DFT results

clean Ru(0001), reaction SiMe2Cl2 → SiC2H6* + Cl* + Cl* (SiMe2Cl2 = dichlorodimethylsilane), 1.01 nm² surface unit cell, gas-phase pressure of 10 Pa | transition-state theory on rev-vdW-DF2//r²SCAN+rVV10 (remark: this method missed its lab check on sticking probabilities; with estimated vibrations) | common logarithm of the forward reaction rate coefficient (per second, from the adsorbed state) at 250 °C: 7.9